Simulation summary

When Ir7NiSn3Ge (space group Cm) is calculated with PBEsol, the calculated energy band gap is 0.0 eV. We ran HSE06 on Sr2Ag2In (space group P4/mbm) and found that its calculated energy band gap is 0.0 eV. When Ba4HfSn2RuO12 (space group R-3m, rhombohedral) is calculated with N12, the calculated energy band gap is 0.3 eV. We ran MS0 on AgNCO (space group P21/m) and found that its calculated energy band gap is 3.2 eV.